At the r2SCAN+rVV10 level, non-crystalline hafnium tantalum silicon oxide (Hf0.66Ta0.21Si0.13O2.105) (remark: a learned potential made the glass; this method failed its lab check; its conductivities tend to be low) shows a thermal conductivity (Allen-Feldman, 100 K) of 0.361 W/m·K, a thermal conductivity (Allen-Feldman, 150 K) of 0.488 W/m·K, a thermal conductivity (Allen-Feldman, 200 K) of 0.585 W/m·K, a thermal conductivity (Allen-Feldman, 250 K) of 0.657 W/m·K, a thermal conductivity (Allen-Feldman, 400 K) of 0.780 W/m·K and a thermal conductivity (Allen-Feldman, 500 K) of 0.820 W/m·K. According to r2SCAN+rVV10, non-crystalline silicon barium oxide (Si0.62Ba0.38O1.62) (remark: a learned potential made the glass; this method failed its lab check; its conductivities tend to be low) has a thermal conductivity (Allen-Feldman, 600 K) of 0.614 W/m·K. According to r2SCAN+rVV10, non-crystalline tantalum gallium bismuth oxide (Ta0.69Ga0.26Bi0.05O2.19) (remark: a learned potential made the glass; this method failed its lab check; its conductivities tend to be low) has a thermal conductivity (Allen-Feldman, 600 K) of 0.773 W/m·K. At the r2SCAN+rVV10 level, non-crystalline Se-Ge-As (21 at.% Ge and 9 at.% As, balance Se) (remark: a learned potential made the glass; this method failed its lab check; its conductivities tend to be low) shows a thermal conductivity (Allen-Feldman, 600 K) of 0.146 W/m·K.